Simulation summary

hybrid DFT (HSE06) gives CdZnTe$_{2}$ [Pmm2, orthorhombic] (+2% biaxial strain in the (001) plane) (remark: without LO-TO splitting) a maximum zone-center phonon frequency (no LO-TO splitting) of 182 cm-1. DFT (PBEsol) gives Hf2Ti2CN3 [P4mm] a compression modulus of 264 GPa. hybrid DFT (HSE06) predicts that Nb$_{4}$AsP$_{3}$ [Pmm2, orthorhombic] has a calculated VBM–CBM gap of 0.00 eV. DFT (r2SCAN) gives Ag$_{2}$Cu [P6$_{3}$/mmc, hexagonal] a ρ$_{0λ}$ along c of 8.832 10⁻¹⁶ Ω m². DFT (r2SCAN) predicts that HgZn$_{3}$Se$_{4}$ [P-43m, cubic] (on the lattice of HgZn3S4) has an average nearest-neighbor distance ⟨d$_{NN}$⟩ of 2.371 angstrom and an average nearest-neighbor distance at the 4-coordinate Se site of 2.393 angstrom. DFT-LDA gives Ga$_{3}$Al$_{2}$BP$_{6}$ [P3m1, trigonal] a hole effective mass (harmonic mean over directions) of 0.274 m₀. r²SCAN+D3(BJ) predicts that BeCdGeS₂O₂ [C2, no. 5] (remark: doubtful: it includes the strain energy of another functional's geometry) has a ΔE$_{mix}$ vs. I-4 BeCdGeO$_{4}$ and I-4 BeCdGeS$_{4}$ of 35.61 meV/atom. DFT (r2SCAN) predicts that LaBN$_{2}$ [R-3m, rhombohedral] (-1.5% biaxial strain in the (10-10) plane) has an elastic strain energy of 4.934 meV/atom and an average in-plane normal stress (+ tensile, − compressive) of -3.025 GPa. MACE-MPA-0 (machine-learned potential) predicts that Ga2AlBP4 [Amm2] (-1.5% uniaxial strain along [010]) has an elastic strain energy of 1.680 meV/atom and a stress along the uniaxial loading direction (positive for tension) of -1.950 GPa. DFT (PBEsol) gives TaPtAl [F-43m, cubic] a hole effective mass (harmonic mean over directions) of 0.207 m₀, a Hill-averaged shear modulus G$_{H}$ of 84.25 GPa, a VRH Young's modulus of 220.2 GPa, a second-order elastic constant C$_{11}$ of 275.3 GPa and a second-order elastic constant C$_{12}$ of 147.1 GPa. DFT (r2SCAN) predicts that YAuSO [Cm, monoclinic] has an atomic volume of 20.6 Å³ per atom. r²SCAN+D3(BJ) gives SnCl$_{3}$ [C2/m, monoclinic] (remark: without LO-TO splitting) a maximum zone-center phonon frequency (no LO-TO splitting) of 379 cm-1.